## diamond cubic elemental silicon, complex formed by the C interstitial and a substitutional Ge atom, charge -1, spin 1/2, about Cs symmetry, nucleus: Si with 4 Si at 2.37 to 2.44 Å, 3.37 Å from the atom with the most spin
HSE06 results
remark: the isotropic part lacks core polarization
²⁹Si principal hyperfine coupling constant (smallest in magnitude): -51.7 MHz
intermediate-magnitude principal value of the ²⁹Si hyperfine tensor: -57.5 MHz
²⁹Si principal hyperfine coupling constant of largest magnitude: -60.1 MHz